formula; space group; method; remark; result
rock-salt PbTe; Fm-3m; r²SCAN+rVV10 shifted to the HSE06 gap; -; "α_direct at λ = 589 nm 71 per μm; ideal solar cell efficiency for a 0.5 μm thick absorber with direct absorption only 27.7 %"
K3Ce3PuO8; R-3m; r²SCAN+U; -; E_form -3.06 eV/atom
hexagonal Ni3Sc; P6_3/mmc, No. 194; r²SCAN; -; "saturation magnetisation μ_0M_s 0.13 T; spin polarization at the Fermi level -74 %"
Cs3Rb2Cl3F2; I4/mmm; HSE; -; "calculated smallest direct gap 5.88 eV; bandgap calculated with spin–orbit coupling (SOC) 5.82 eV"
triclinic Rb3CoF6 (rubidium hexafluorocobaltate(III)); P-1, No. 2; r²SCAN+U; -; "⟨V_Bader⟩(Rb) 25.9 Å³; ⟨V_Bader⟩(Co) 7.2 Å³; ⟨V_Bader⟩(F) 16.1 Å³"
rhombohedral RbSH (rubidium hydrosulfide); R3m, No. 160; r²SCAN+rVV10; -; "electron effective mass in the ab plane 0.38 mₑ; me*[001] 0.40 mₑ"
tetragonal AgSc5Zn4; P4/mmm, No. 123; r²SCAN; -; "interband ε2 at 0.5 eV 33; interband ε2 at 0.75 eV 17; interband ε2 at 1 eV 11; interband ε2 at 1.25 eV 16; interband ε2 at 1.5 eV 19; interband ε2 at 2 eV 14"
Th3B2C3; P2/m; r²SCAN; -; "EFG Vzz (B) -2.20 ×10²¹ V/m²; EFG asymmetry parameter η at the B site 0.23; magnitude of the B quadrupole coupling constant 2.16 MHz; frequency of the uppermost B NQR line 1.09 MHz"
cubic Cu5Gd; F-43m, No. 216; r²SCAN; -; "spectral reflectance R(λ) at 450 nm 56 %; spectral reflectance R(λ) at 550 nm 55 %; spectral reflectance R(λ) at 633 nm 60 %; spectral reflectance R(λ) at 650 nm 59 %"
monoclinic CeHg2I8; C2/m, No. 12; r²SCAN+rVV10; -; "⟨V_Bader⟩(Ce) 20.5 Å³; ⟨V_Bader⟩(Hg) 27.5 Å³; ⟨V_Bader⟩(I) 47.7 Å³"
Pd4In3Al; P4/mmm; r²SCAN; -; "Al 3p orbital occupancy per atom 2.1; EF-referenced center of mass of the occupied Al 3p partial DOS -4.11 eV"
tetragonal In5Mg2; P4/mbm, No. 127; r²SCAN; metallic, and in good metals electrons carry most of the heat; "ratio of bulk to shear moduli (K/G) 2.89; longitudinal acoustic velocity 3.28 km/s; transverse acoustic velocity 1.60 km/s; average speed of sound 1.79 km/s; Debye temperature 184 K; minimum lattice thermal conductivity κ_min 0.43 W/m·K"